Simulation summary

| crystal | space group | system | functional | median mean free path of heat carriers [nm] | median vg (heat carriers) [km/s] | τ_median of heat-conducting phonons [ps] |
|---|---|---|---|---|---|---|
| KPaAs2 | R-3m, rhombohedral | for T = 600 K | r²SCAN+rVV10 | 20 | 1.9 | 9.7 |
| BeZnGe2As4 | I-42m, tetragonal | for T = 600 K | r2SCAN | 110 | 2.6 | 32 |
| Sr6CaHf(BO3)6 | R-3, rhombohedral | for T = 300 K | r2SCAN | 12 | 2.7 | 3.9 |
| half-Heusler YPdSb | F-43m, cubic | for T = 600 K | r2SCAN | 14 | 2.3 | 5.3 |
| Dy2W3O12 | C2/c, monoclinic | for T = 600 K | r2SCAN | 5.7 | 1.9 | 2.8 |
| TaPd2 | Immm, orthorhombic | for T = 300 K | r2SCAN | 15 | 2.2 | 7.5 |
| Sr2Ni(BO3)2 | C2/m, monoclinic | for T = 600 K | r²SCAN+U | 6.7 | 3.0 | 2.1 |
| CrSbS4 | C2/m, monoclinic | for T = 600 K | r²SCAN+rVV10 | 45 | 3.3 | 10 |
| MnOF | C2/m | at 600 K | r²SCAN+U | 11 | 3.9 | 2.5 |
| Na2Fe2OSe2 | I4/mmm, tetragonal | for T = 300 K | r2SCAN | 17 | 2.5 | 6.0 |
| Ca5Ga6O14 | Cmc2_1, orthorhombic | for T = 600 K | r2SCAN | 12 | 3.0 | 3.0 |
| spinel Y2MgSe4 | - | for T = 600 K | r²SCAN+rVV10 | 42 | 2.1 | 17 |